DFT results

Ga3InN2As2 (space group Pm), neutral As self-interstitial, 32 atoms per supercell, pure elements as reference; BEEF-vdW (remark: doubtful: it includes the strain energy of another functional's geometry); E_form 2.32 eV
V5Mo4 (space group I4/mmm); r2SCAN+D3(BJ)-ATM; density of states within about 0.2 eV of the Fermi energy 0.898 states/eV per atom
AlAuTi (space group I4mm); PET-MAD-S 1.6 (machine-learned potential); isotropic shear modulus μ (Hill approximation) 51.22 GPa; E_VRH 134.7 GPa; elastic constant C11 182.0 GPa; elastic constant C12 81.05 GPa; elastic constant C13 104.3 GPa; elastic constant C33 149.4 GPa
(10-10)-oriented V3Ag2S6Te surface (space group P-62m), 4.7 Å thick; hybrid DFT (HSE06) (remark: doubtful: it includes the strain energy of another functional's geometry); surface energy σ 0.92 J/m2
Ni7Pd (space group P4/mmm), Pt replacing Ni (site 3 of 4), x_Pt = 14.3%; DFT-PBEsol; density of states within about 0.4 eV of the Fermi energy 1.520 states/eV per atom; degree of spin polarisation around E_F -57.52 %; total magnetization of the cell 4.526 μ_B; maximum site-projected spin moment 0.751 μ_B
Al3Cu2NiZr3 (space group P31m), neutral antisite Cu on the Zr sublattice, calculated in a cell of 27 atoms; DFT (LDA); density of states within about 0.4 eV of the Fermi energy 0.611 states/eV per atom
VRb2Se5 (space group C2); HISS (remark: not the ground state); maximum site-projected spin moment 1.202 μ_B
BaNbAs (space group P4/nmm), neutral As vacancy, 48-atom cell; DFT (r2SCAN); density of states within about 0.4 eV of the Fermi energy 0.476 states/eV per atom
Sn3S2Se4, neutral antisite Sn on the Se sublattice (site 2 of 2) in a sheet, calculated in a cell of 27 atoms; LAK (remark: doubtful); E_vac − E_CBM 4.59 eV
Al6AsN5 (space group P31m); hybrid DFT (HSE06); calculated band gap 3.97 eV
Al3GaAs4 (space group P3m1), neutral Al vacancy (site 6 of 6), calculated in a cell of 64 atoms; hybrid DFT (HSE06) (remark: doubtful: the moment doesn't fit the electron count, so bands are partly filled on this k-mesh); calculated largest gap near E_F 0.921 eV; calculated energy of the lowest unoccupied state relative to the highest occupied state 0.000 eV; total magnetization of the cell 1.5 μ_B; maximum site-projected spin moment 0.297 μ_B; vs measured: undoped Ga0.25Al0.75As (alloy, F-43m): band gap = 2.0 eV (300 K, indirect, Schottky barrier photoresponse)
CrMn2Ga (space group P4/mmm), (110) surface, 4.0 Å film; DFT-PBEsol (remark: doubtful); surface energy σ 1.99 J/m2
MoYN3 (space group P21/m); DFT-PBEsol; isotropic shear modulus μ (Hill approximation) 45.47 GPa; E_VRH 122.5 GPa; ν_VRH 0.347; longitudinal wave speed c_L in a polycrystal 6.232 km/s; speed of sound (shear waves, polycrystal) 3.018 km/s
(001)-oriented TiRbSe2 surface (space group C2/c), 5.5 Å thick; hybrid DFT (HSE06); E_vac − E_CBM 3.50 eV
(010)-oriented CoZrHfSi2 surface (space group C2/m), 3.8 Å thick; DFT (r2SCAN); average nearest-neighbor distance 2.418 Å; distance between the top and bottom atomic planes of the slab 2.619 Å; smallest interatomic separation 2.253 Å
SnHgAg2S2Se2 (space group C2); PET-MAD-S 1.6 (machine-learned potential); K_0 46 GPa
Nb2InC MAX phase (space group P63/mmc); r2SCAN+rVV10; density of states within about 0.4 eV of the Fermi energy 0.410 states/eV per atom
(100)-oriented CdBe4Te5 surface (space group I-4m2), 6.1 Å thick; PET-OMAD-S+D3(BJ) (machine-learned potential); surface energy σ 0.73 J/m2
Cd7S3SeTe3 (space group Cm), Bi replacing Te (site 1 of 3), 1 out of 9; DFT (LDA) (remark: doubtful); total magnetization of the cell 0.000 μ_B; maximum site-projected spin moment 0.000 μ_B
(101)-oriented FeNi surface (space group I41/amd), 12.5 Å thick; DFT (r2SCAN); average nearest-neighbor distance 2.446 Å; distance between the top and bottom atomic planes of the slab 11.59 Å; smallest interatomic separation 2.394 Å
(110)-oriented SrB6 surface (space group Pm-3m), 11.8 Å thick; DFT (r2SCAN); average nearest-neighbor distance 1.876 Å; distance between the top and bottom atomic planes of the slab 10.58 Å; smallest interatomic separation 1.610 Å
YAlSi (space group I41md), (110) surface, 4.3 Å film; SOGGA; workfunction 3.78 eV
(100)-oriented Ni5Pd2Co2 surface (space group C2/m), 5.1 Å thick; DFT-PBEsol; workfunction 4.52 eV
Tl2RuCl2Br4 (space group C2/m); DFT (r2SCAN); volume 29.2 Å^3/atom